| crystal | symmetry | functional | result |
|---|---|---|---|
| rhombohedral La$_3$Co$_2$ | R-3c | r²SCAN | La 5d electron count per atom (filled states) 2.3; DOS-weighted average of E − E$_F$ over occupied La 5d states -1.72 eV; La 4f electron count per atom (filled states) 0.2; DOS-weighted average of E − E$_F$ over occupied La 4f states -1.31 eV; Co 3d electron count per atom (filled states) 8.0; DOS-weighted average of E − E$_F$ over occupied Co 3d states -1.45 eV |
| tetragonal SrTa$_2$Nb$_2$O$_6$ | P4/mmm | r²SCAN | absolute value of the nuclear quadrupole coupling constant of tantalum 2097 MHz; frequency of the uppermost Ta NQR line 449 MHz; V$_{zz}$ at the Nb nucleus -19.1 ×10²¹ V/m²; η$_Q$(Nb) 0.10; absolute value of the nuclear quadrupole coupling constant of niobium 148 MHz; frequency of the uppermost Nb NQR line 24.6 MHz |
| RhH2F6 | C2/c | r2SCAN+rVV10 | average atomic basin volume of rhodium from Bader analysis 10.6 Å3; average atomic basin volume of hydrogen from Bader analysis 1.2 Å3; average atomic basin volume of fluorine from Bader analysis 14.5 Å3 |
| HfTi5In4 | P4/mmm | r²SCAN | Hf 5d electron count per atom (filled states) 3.1; DOS-weighted average of E − E$_F$ over occupied Hf 5d states -1.63 eV; Ti 3d electron count per atom (filled states) 2.9; DOS-weighted average of E − E$_F$ over occupied Ti 3d states -1.45 eV; In 5s electron count per atom (filled states) 1.1; DOS-weighted average of E − E$_F$ over occupied In 5s states -6.39 eV |
| tetragonal Ba$_2$LaTi$_2$O$_7$ | I4/mmm | r2SCAN+U | electronic DOS at the Fermi energy 0.090 per eV per atom |
| Na3SbS4 | I-43m | r²SCAN | hydrostatic pressure coefficient of the energy gap -32.6 meV/GPa; calculated band gap volume deformation potential 0.81 eV; calculated dE_g^dir/d ln V 0.81 eV; incompressibility K 24.8 GPa |
| tetragonal BaZnBi$_2$ | P4/nmm | r2SCAN+rVV10 | average Ba Bader charge 1.25 e; average Zn Bader charge 0.21 e; average Bi Bader charge -0.73 e |
| monoclinic NaAgS$_2$O$_3$·H$_2$O | Pc | r²SCAN | electron effective mass in a direction tilted 15 degrees from the a axis 0.36 m₀; electron effective mass in a direction tilted 15 degrees from the perpendicular to the ab plane 0.47 m₀; electron effective mass m$_e$* along the b direction 0.71 m₀ |